Calculated properties

transition-state theory on optB88-vdW//r²SCAN+rVV10 (no better than guessing on published processes) run on clean ruthenium (0001) versus OH-terminated amorphous InGaZnO4 (6.9 OH/nm²), initial uptake of bis(ethylcyclopentadienyl)ruthenium after the inhibitor (dimethylamino)trimethylsilane (100 Pa; a full layer wherever it stays), precursor pressure at the surface 10 Pa (remark: r2SCAN+rVV10 missed its lab check on sticking probabilities; first steps on ideal surfaces, not a film's selectivity; one patch of a glass that a learned potential made; the slab has a lower form; this approach missed its lab check on selectivity; uptake on InGaZnO4 may be too low; uptake on Ru(0001) is rough) finished: log10 of the uptake rate ratio of Ru(0001) to InGaZnO4 at 150 °C = 52.5, log10 of the uptake rate ratio of Ru(0001) to InGaZnO4 at 250 °C = 42.5, log10 of the uptake rate ratio of Ru(0001) to InGaZnO4 at 350 °C = 35.7